Computed values

At the r2SCAN+rVV10 level, a film of AlB2(0001) [P6/mmm] on Ru(0001) [P6_3/mmc] shows an ideal work of separation (W_sep) of 4.74 J m-2, a shortest distance across the interface of 2.48 Å and a work function of the film minus that of the substrate of -1.04 eV.
According to r2SCAN+rVV10, a film of GeTe(11-20) [R3m] on AlSb(110) [F-43m] has an ideal work of separation (W_sep) of 0.95 J m-2, a shortest distance across the interface of 2.68 Å and an interface dipole (ID) of 0.03 eV.
According to r2SCAN+rVV10, a film of Ti5Si3(10-10) [P6_3/mcm] on MgTi2O5(001) [Cmcm] (remark: this method failed a lab check: work of separation) has an ideal work of separation (W_sep) of 2.83 J m-2.
At the r2SCAN+rVV10 level, Fm-3m Co2MnSn(100) on R-3m KHoS2(10-14) (remark: this method failed a lab check: work of separation) shows an ideal work of separation (W_sep) of 1.24 J m-2.
According to r2SCAN+rVV10, Ag(111) deposited on paratellurite-type TeO2(101) (remark: this method failed a lab check: a work of adhesion's change between two substrates) has a separation work of 0.59 J m-2, a work of adhesion Wad (at most 2γ_metal) of 0.59 J m-2 and a θc of 122 deg.
According to r2SCAN+rVV10, a film of YB12(111) [Fm-3m] on Pd(111) [Fm-3m] has an ideal work of separation (W_sep) of 5.00 J m-2, a shortest distance across the interface of 2.15 Å and a work function of the film minus that of the substrate of 0.47 eV.
According to r2SCAN+rVV10, a film of SrSnO3(010) [Pnma] on Ba2CaWO6(001) [I4/m] has an ideal work of separation (W_sep) of 3.07 J m-2, a shortest distance across the interface of 1.97 Å and an interface dipole (ID) of 1.80 eV.
According to r2SCAN+rVV10, a film of MoO2(100) [P4_2/mnm] on LaPd3(100) [Pm-3m] has an ideal work of separation (W_sep) of 1.59 J m-2, a shortest distance across the interface of 2.25 Å and a work function of the film minus that of the substrate of 3.16 eV.
According to r2SCAN+rVV10, a film of Cu3Ge(001) [Pmmn] on CoSi2(111) [Fm-3m] has an ideal work of separation (W_sep) of 2.24 J m-2, a shortest distance across the interface of 2.25 Å and a work function of the film minus that of the substrate of -0.57 eV.
According to r2SCAN+rVV10, a film of RhF3(10-14) [R-3c] on CdS(110) [F-43m] has an ideal work of separation (W_sep) of 1.54 J m-2, a shortest distance across the interface of 2.17 Å and an interface dipole (ID) of 1.20 eV.
According to r2SCAN+rVV10, Fm-3m TaN(100) on P41212 TeO2(101) (remark: this method failed a lab check: work of separation) has an ideal work of separation (W_sep) of 1.96 J m-2.
At the r2SCAN+rVV10 level, P42/mnm TiO2(100) on F-43m AlAs(100) shows an ideal work of separation (W_sep) of 0.97 J m-2, a shortest distance across the interface of 1.77 Å and an interface dipole (ID) of -0.03 eV.
According to r2SCAN+rVV10, a film of LaPd3(110) [Pm-3m] on CaGa2As2(11-20) [R-3m] (remark: this method failed a lab check: work of separation) has an ideal work of separation (W_sep) of 2.40 J m-2.
According to r2SCAN+rVV10, a film of TmN(100) [Fm-3m] on Lu2O3(100) [Ia-3] has an ideal work of separation (W_sep) of 1.07 J m-2, a shortest distance across the interface of 2.07 Å and an interface dipole (ID) of 0.08 eV.
According to r2SCAN+rVV10, Re(0001) deposited on X1 oxyorthosilicate-type La2SiO5(100) (remark: this method failed a lab check: a work of adhesion's change between two substrates) has a separation work of 1.41 J m-2, a work of adhesion Wad (at most 2γ_metal) of 1.41 J m-2 and a θc of 124 deg.
According to r2SCAN+rVV10, a film of MgTi2O5(110) [Cmcm] on AlN(11-20) [P6_3mc] has an ideal work of separation (W_sep) of 2.16 J m-2, a shortest distance across the interface of 1.81 Å and an interface dipole (ID) of -0.68 eV.
At the r2SCAN+rVV10 level, Pm-3m ScF3(100) on P42/mbc PdSe(001) shows an ideal work of separation (W_sep) of 0.36 J m-2, a shortest distance across the interface of 2.23 Å and an interface dipole (ID) of 0.21 eV.
At the r2SCAN+rVV10 level, Ag(001) deposited on β-YF3-type YF3(001) (remark: this method failed a lab check: a work of adhesion's change between two substrates) shows a separation work of 0.56 J m-2, a work of adhesion Wad (at most 2γ_metal) of 0.56 J m-2 and a θc of 124 deg.
At the r2SCAN+rVV10 level, Ni(001) deposited on Sr-terminated orthorhombic perovskite-type SrHfO3(010) (remark: this method failed a lab check: a work of adhesion's change between two substrates) shows a separation work of 1.36 J m-2, a work of adhesion Wad (at most 2γ_metal) of 1.36 J m-2 and a θc of 122 deg.
At the r2SCAN+rVV10 level, Pm-3m BaSnO3(100) on Fm-3m LiF(100) shows an ideal work of separation (W_sep) of 1.22 J m-2, a shortest distance across the interface of 2.15 Å and an interface dipole (ID) of 0.30 eV.
According to r2SCAN+rVV10, I4/mmm In(101) on F-43m TiPtGe(110) (remark: this method failed a lab check: work of separation) has an ideal work of separation (W_sep) of 2.04 J m-2.
According to r2SCAN+rVV10, CuZn(110) deposited on TiSi2(111) (C54 type) has a separation work of 2.33 J m-2, a work of adhesion Wad (at most 2γ_metal) of 2.33 J m-2, a θc of 64 deg and an interfacial separation of 1.49 Å.
At the r2SCAN+rVV10 level, a film of InSe(0001) [P-6m2] on SrCaSn(100) [Pnma] shows an ideal work of separation (W_sep) of 0.53 J m-2, a shortest distance across the interface of 3.08 Å and an interface dipole (ID) of 1.98 eV.
According to r2SCAN+rVV10, Li(110) on YOF(0001) (rhombohedral oxyfluoride structure) (remark: this method failed its lab check) has a separation work of 0.38 J m-2, a work of adhesion Wad (at most 2γ_metal) of 0.38 J m-2 and a θc of 108 deg.